DFT results

Compound, System, Method, Minimum interatomic separation between Pt and C [angstrom], Pt-P internuclear distance [angstrom]
gaseous Pt(CO)3(PMe3)⁻, "doublet, in loosely held pieces, anion of: tricarbonyl(trimethylphosphine)platinum", ωB97X-D3(BJ), 1.907, 4.695